Simulation summary

1. Co2(CO)6(HC≡CtBu) adsorbed on the clean Ta(110) surface, coverage 0.81 per nm², intact: vdW-DF2 (remark: partly dissociated, with a bond stretched by over 18%; at best metastable, as a reacted form is lower in r2SCAN+rVV10) minimum C-Ta distance between adsorbate C and surface Ta 2.13 angstrom